Computed values

At the ωB97X-D3(BJ) level, the gas-phase protolysis Ga(C2H5)(CH3O)2 + CH3OH → Ga(CH3O)3 + C2H6 shows a reaction entropy at 298 K and 1 bar of -10.9 J/(mol K) and a zero-point contribution to the reaction enthalpy of 0.3 kJ/mol.
At the r²SCAN level, an In atom (bonded to 5 O; 2.50 Å from the defect) at an O vacancy with one H 2.8 Å away (charge -1; as H on metal; the missing O was bonded to 3 In and 1 Ga; the metals nearest to the vacant site are Ga at 1.4 Å, In at 2.0 Å, In at 2.5 Å, In at 3.6 Å and Ga at 3.9 Å) in amorphous phase of In-Ga-Zn-O with 3:1:1 cation stoichiometry (remark: not checked against measurements; a learned potential made the glass; metals trap two of the electrons, and in HSE06 such forms are almost never as stable as charge +1; without the cell's charged background, about 0.2 eV higher per unit of positive charge; with the core hole its sign may differ) shows an initial-state In 1s binding-energy shift (relative to its element's mean in the defect-free film) of 0.61 eV and an initial-state In 1s binding-energy shift (relative to the same atom without the defect) of 0.25 eV.
At the LAK on r²SCAN geometries level, cubic BN (F-43m) with Zn on 1.56% of the B sites (1.3×10²¹ cm⁻³) (periodic array of neutral dopants, at the undoped r2SCAN lattice, no spin-orbit coupling) (remark: not checked against measurements; its carriers are neither clearly free nor bound) shows a shift of the conduction band edge on doping (aligned at the host's cores) of 0.050 eV, a spectral weight kept by the conduction band edge of 98 %, a share of the conduction band edge on Zn of 2.1 % and a spin splitting of the conduction band edge (minority minus majority) of 0.002 eV.
According to LAK on r²SCAN geometries, an O atom (neighbours In at 2.01 Å (which has 4 O), Zn at 2.01 Å (4 O), Zn at 2.12 Å (4 O), Zn at 2.27 Å (4 O); 2.29 Å from the defect) at an O vacancy (charge 0; the missing O was bonded to 1 In and 3 Zn; nearest metals Zn at 1.7 Å, Zn at 1.9 Å, Zn at 2.0 Å, In at 2.6 Å and Zn at 3.1 Å) in a-InZnO (In:Zn = 1:5) (remark: such values missed their lab check; a learned potential made the glass; it may ionize in a larger cell) has a quadrupole coupling C_Q of ¹⁷O of -2.69 MHz and a field-gradient asymmetry η of 0.61.
According to LAK on r²SCAN geometries, an O atom (bonded to 1 Ga and 2 Zn; 2.76 Å from the defect) at an O vacancy holding two H (charge +2; as one H on metal and a hydroxyl; the missing O was bonded to 3 Ga; nearest metals Ga at 1.5 Å, Zn at 2.9 Å, Ga at 3.0 Å, Ga at 3.0 Å and Ga at 3.0 Å) in amorphous In-Ga-Zn oxide (In:Ga:Zn = 1:4:1) (remark: such values missed their lab check; a learned potential made the glass; includes a lasting rearrangement of the glass) has a quadrupole coupling C_Q of ¹⁷O of 4.61 MHz.
At the HSE level, In on P's site near the interface of Al2O3 on In-terminated InP(001) (7.8 Å into the InP from interface 2, the lower cation-terminated (001) face of InP against Al2O3, at a site bonded to 4 In) (remark: one site in one model) shows a net spin moment (charge state +2) of 2 μB, a length of the In atom's shortest bond, to In (charge state +2) of 2.878 Å, an intrinsic atomic orbital (IAO) charge of the In atom (charge state +2) of 0.13 e and a largest Hirshfeld spin of one atom, on In (charge state +2) of 0.60 μB.
At the harmonic transition-state theory on optB88-vdW//rev-vdW-DF2 level, Mo(acac)3* → Mo(CH3C(O)CC(CH3)O)(acac)2* + H* on NH-modified Mo(110) (NH coverage 6.8 nm⁻²) (1.75 nm² cell, acac: acetylacetonate) (remark: the same calculation in rev-vdW-DF2 missed its lab check on clean surfaces' barriers; may be too fast, as any rise to the separated fragments isn't counted) shows a log10 of the forward rate constant in s⁻¹ (200 °C) of 9.1, a log10 of the forward rate constant in s⁻¹ (300 °C) of 9.9, a log10 of the forward rate constant in s⁻¹ (400 °C) of 10.5 and a log10 of the reaction probability per collision from the gas (300 °C, if the layer doesn't block it) of 0.0.
According to HISS, the Va_O–Mg_Hf complex in baddeleyite-type HfO2 (on the O site with 3 Hf neighbours at a mean 2.08 Å, net spin 0 μB at charge 0 and 1 μB at charge -1, in a metastable form at charge 0) (remark: the host also self-traps holes; such values missed their lab check) has a vertical emission energy if radiative (hole capture at charge -1) of 3.74 eV and a vertical photoionization energy (hole release from charge 0) of 6.29 eV.
At the rev-vdW-DF2 with HSE06 band edges level, the point defect Bi_Sc in C-type Sc2O3 (on the 8a site with 6 O neighbours at a mean 2.12 Å, with the pure elements as reservoirs) (remark: not checked against measurements) shows a formation energy with Fermi level in mid gap of 7.00 eV and a most stable charge with Fermi level in mid gap of 0.00 e.
At the ωB97M-V//ωB97X-D3(BJ) level, the gas-phase ligand exchange SiF3CH3 + Al(CH3)3 → SiF2(CH3)2 + Al(CH3)2F shows a Eckart tunneling factor at the highest transition state (100 °C) of 1, a Eckart tunneling factor at the highest transition state (200 °C) of 1, a Eckart tunneling factor at the highest transition state (300 °C) of 1 and a Eckart tunneling factor at the highest transition state (400 °C) of 1.
According to LAK ΔSCF on r²SCAN geometries, a Zn atom (with a share of the trapped electrons; neighbours O at 1.92, 1.99 and 2.00 Å; nearest metal Zn at 2.55 Å; 1.64 Å from the defect) at an O vacancy (charge 0; the missing O was bonded to 1 Ga and 3 Zn; nearest metals Zn at 1.6 Å, Zn at 1.6 Å, Zn at 1.9 Å, Ga at 2.2 Å and Ga at 3.2 Å) in a-GaZnO (Ga:Zn = 1:1) (remark: not checked against measurements; a learned potential made the glass) has a core-level Zn 2p binding-energy shift (relative to its element's mean in the defect-free film) of 0.05 eV.
At the HSE06-D3(BJ) on r²SCAN+rVV10 geometries level, a bilayer of HfSSe (S-Hf-Se from the bottom) on HfS2 in AbC BaC stacking (sites lettered from the bottom, anions in capitals, strained to a common lattice) (remark: not checked against measurements; sensitive to the layer spacing, which this method didn't relax) shows an energy relative to AbC AcB stacking of -1.20 meV per unit cell.
At the HSE06-D3(BJ)//r²SCAN+rVV10 level, the reaction O-H* + VCl4 → O-VCl3* + HCl (first ligand exchange) on α-cristobalite SiO2(101) with single silanols (one OH per surface Si) at 4.9 per nm² (1.63 nm² cell) (remark: r2SCAN+rVV10 missed its lab check on barriers) shows an activation barrier (from the adsorbed state) of 0.62 eV, a transition-state energy (relative to the separated reactants) of -0.10 eV, a reverse barrier (from the adsorbed products) of 0.38 eV and an overall barrier (largest rise from any state to a later one, desorption included) of 0.62 eV.
At the PBEsol on HSE06 geometries level, the Zn_Si–S_Si complex in c-Si (charge +1, spin 1/2, about Cs symmetry, nucleus: Zn with 3 Si at 2.34 to 2.41 Å and 1 S at 2.59 Å, part of the defect, 2.41 Å from the atom with the most spin) (remark: probably depends on the cell's size) shows a net spin on the atom (in its Voronoi cell) of 0.075 electrons.
According to HISS, Cl interstitial in an amorphous In-Ga mixed oxide (In:Ga = 1:2 by moles of metal) (Fermi level at the conduction band minimum, against ½Cl2) (remark: a learned potential made the glass; not checked against measurements) has a standard deviation over sites of the formation energy (charge -1) of 0.15 eV.
At the r²SCAN level, an isolated [110] wire in vacuum, 1.14 nm in diameter, of Al1 Ti1 (P4/mmm) (indices of the four-atom cell, 18 atoms per repeat, as Al9Ti9) shows a share of the bulk's bonds lost in the ideal cut (bonds of up to 3.37 Å) of 22 % and a share of undercoordinated atoms in the ideal cut of 67 %.
At the r²SCAN molecular dynamics level, one impact of a neutral 50 eV Ar atom on adsorbate-free TiN(100) (incident at 55° from the normal, on a line that passes 1.89 Å from N at the top and 1.72 Å from Ti 0.2 Å below the top, slab at 0 K, depths below the host's highest atom, negative above it) (remark: one trajectory, not a mean) shows a gain in potential energy (at 26.1 fs) of 3.13 eV, a gain in potential energy (at 30.5 fs) of 5.30 eV, a gain in potential energy (at 43 fs) of 15.45 eV, a gain in potential energy (at 60.7 fs) of 17.58 eV, a gain in potential energy (at 86.8 fs) of 15.55 eV and a gain in potential energy (at 106.1 fs) of 12.27 eV.
According to r²SCAN ΔSCF, an In atom (with a share of the trapped electrons; neighbours O at 2.08, 2.13 and 2.18 Å; nearest metal In at 2.95 Å; 4.0 Å from the defect) at an O vacancy holding one H (charge -1; as H on metal; the missing O was bonded to 2 In, 1 Ga and 1 Zn; nearest metals Ga at 1.9 Å, Zn at 2.1 Å, In at 2.2 Å, In at 2.4 Å and In at 3.6 Å) in amorphous In-Ga-Zn oxide (In:Ga:Zn = 3:2:1) (remark: not checked against measurements; a learned potential made the glass; it may ionize in a larger cell; metals trap two of the electrons, and in HSE06 such forms are almost never as stable as charge +1; without the cell's charged background, about 0.2 eV higher per unit of positive charge) has a core-level In 3d binding-energy shift (relative to its element's mean in the defect-free film) of -0.80 eV.
According to DD-PBE0 on HSE06 geometries, As on Ga's site next to a vacancy of Ga in zinc-blende GaAs (F-43m) (charge -2, spin 1/2, about Cs symmetry, nucleus: Ga with 4 As at 2.45 to 2.46 Å, 6.11 Å from the atom with the most spin, mean of 2 alike) has a net spin on the atom (in its Voronoi cell) of 0.009 electrons.
At the LAK on r²SCAN geometries level, an O atom (bonded to 3 In; 3.54 Å from the defect) at an O vacancy holding one H (charge -1; as H on metal; the missing O was bonded to 3 In and 1 Ga; nearest metals Ga at 1.7 Å, In at 1.9 Å, In at 2.4 Å, In at 2.5 Å and In at 3.6 Å) in a-InGaO (In:Ga = 3:1) (remark: such values missed their lab check; a learned potential made the glass; it may ionize in a larger cell; metals trap two of the electrons, and in HSE06 such forms are almost never as stable as charge +1) shows a quadrupole coupling C_Q of ¹⁷O of 5.21 MHz.
At the HSE06 on r²SCAN+rVV10 geometries level, tetragonal P42/nmc Hf0.5Zr0.5O2 with La substituting 12.5% of the cation sites and charge-compensating vacancies on 3.12% of the O sites (clamped to the polar phase's (111) plane at +2% biaxial strain, in its own lowest orientation, one quasi-random Hf14Zr14La4O62 cell) (remark: not checked against measurements; the polar phase is strongly distorted; the tetragonal cell is distorted, and is tetragonal only on average) shows a highest filled level relative to the polar Pca21 film's (aligned at the anions) of -0.04 eV and a lowest empty level relative to the polar Pca21 film's (aligned at the anions) of 0.06 eV.
At the HSE level, the Va_Ga–Fe_Ga complex in wurtzite GaN (P63mc) (net spin 2 μB at charge 0 and 3 μB at charge -1) (remark: the spin is unsure; may be a broken-symmetry spin state; such energies were too low in their lab check) shows a vertical emission energy if radiative (electron capture at charge 0) of 1.31 eV, a vertical photoionization energy (electron release from charge -1) of 2.26 eV, a vertical emission energy if radiative (hole capture at charge -1) of 0.95 eV and a vertical photoionization energy (hole release from charge 0) of 1.90 eV.
At the ωB97X-D3(BJ) level, WH(O)2Cl + BH3 → WH2(O)2 + BH2Cl (gas-phase ligand exchange) shows a W-Cl distance (reacting bond in the first reactant) of 2.26 Å, a W-Cl Mayer bond order (reacting bond in the first reactant) of 1.08, a Hirshfeld charge on the W in the first reactant of 0.77 e, a B-H distance (reacting bond in the second reactant) of 1.20 Å, a B-H Mayer bond order (reacting bond in the second reactant) of 0.98 and a Hirshfeld charge on the B in the second reactant of 0.18 e.
According to r²SCAN+rVV10, one O atom on free-standing graphene with a four-atom hole (one C and its three neighbours) whose 6 rim atoms each carry one H (where it lands) has a harmonic wavenumber of the guest with the sheet held still (highest mode) of 774 cm-1, a harmonic wavenumber of the guest with the sheet held still (2nd highest mode) of 710 cm-1 and a harmonic wavenumber of the guest with the sheet held still (3rd highest mode) of 408 cm-1.
According to PBEsol + non-self-consistent spin-orbit coupling on rescaled r²SCAN geometries, a free-standing (001) slab, 1.11 nm thick, of Al3 Hf1 (I4/mmm) (D022 structure, 5 atomic layers, both faces Al-terminated, 300 K, current along [010]) (remark: not checked against measurements) has a ballistic conductance per width of 6.46 G₀/nm, a ballistic conductance per cross-sectional area of 0.453 ×10¹⁵ S/m², a ratio to the bulk's ballistic conductance per area of 0.882 and a ratio to the bulk's conductivity (at the same constant relaxation time) of 0.674.
According to r²SCAN+rVV10, the etch step (*N)2(*NH)SiBr + HF(g) + H2O(g) → (*N)2(*NH)SiF + HBr(g) + H2O(g) (HF replacing Br, with H2O as the proton's relay) on NH2/NH-terminated β-Si3N4(0001) (6.0 NH2/nm², 6.0 NH/nm²) (1.50 nm² cell) (remark: this method missed its lab check on barriers; a higher saddle may lie on the way; a proton is already shared or passed in the adsorbed state; the saddle covers only part of the step) has an activation barrier (from the adsorbed state) of 1.75 eV.
According to LAK on r²SCAN geometries, Mn-doped GaAs (F-43m, 6.9×10²⁰ cm⁻³, 3.12% of Ga sites substituted) (periodic array of neutral dopants, at the undoped r2SCAN lattice, site symmetry -43m, no spin-orbit coupling) (remark: the same calculation in HSE06 missed its lab check) has a rise of the absorption edge (undoped host with as many holes in rigid bands) of 0.415 eV, an optical effective mass (undoped host with as many holes in rigid bands) of 0.426 m_e and a unscreened plasma energy (undoped host with as many holes in rigid bands) of 1.49 eV.
At the HISS level, a missing In atom near the interface of Al2O3 on In0.5Ga0.5As(001) terminated by cations (9.3 Å into the In0.5Ga0.5As from interface 2, the lower cation-terminated (001) face of In0.5Ga0.5As against Al2O3, at a site bonded to 4 As) (remark: one site in one model; shallow levels aren't counted; the defect moves or rebonds away from this site) shows a stable charge with the Fermi level at the VBM of In0.5Ga0.5As of 3 e and a stable charge with the Fermi level at the CBM of In0.5Ga0.5As of -2 e.
According to GGA-PBEsol, antipolar orthorhombic Pbca Hf0.5Zr0.5O2 with a strontium cation fraction of 6.25% and a compensating oxygen-vacancy concentration of 3.12% of O sites (clamped to the polar phase's (001) plane at +2% biaxial strain, in its own lowest orientation, one quasi-random Hf15Zr15Sr2O62 cell) (remark: not checked against measurements) has a computed band gap (counting any defect levels) of 3.85 eV.
At the r²SCAN level, the recoil ejection of Si(OH) from the surface of Si0.5Ge0.5(100) with Si-bonded OH and Ge-bonded H on each dimer, placed on alternate sides of the row (kick along the outward normal to the group Si(OH) as a whole, which has 3 Si-Ge bonds to the surface and whose Si lies 2.10 Å below the highest atom, 1.22 nm² cell at 0 K) (remark: Bader's method divides the host's own bonds unreliably) shows a Bader charge of the kicked Si (before the kick) of 1.16 e and a mean Bader charge of the Ge bonded to it (before the kick) of -0.14 e.
According to r²SCAN, the (110) face of Au1 Cu1 (P4/mmm) (L10 structure, 17.1 Å slab, with a stepped cut in a cell of 2.84 × 7.18 Å) has a work function of 4.67 eV.
According to HSE, the C_N–B_Al complex in wurtzite AlN (charge 0, spin 1/2, about C1 symmetry, nucleus: B with 1 C at 1.65 Å and 3 N at 1.66 to 1.69 Å, part of the defect, 1.65 Å from the atom with the most spin) (remark: in a test radical the isotropic part was over 25% off the all-electron value) has an isotropic ¹¹B hyperfine coupling a of -20.1 MHz and an axial ¹¹B hyperfine coupling b (A∥ = a + 2b) of 1.35 MHz.